The V_Ti–S complex in tetragonal dititanium nitride in P42/mnm, #136 (S with 5 Ti and 4 N neighbors) was studied in DFT-r2SCAN, where its d_min(S-Ti) equals 2.34 Å, its d_min(S-N) equals 2.52 Å and its off-centre distance of sulfur from the closest ideal titanium site (vacated) equals 1.35 Å.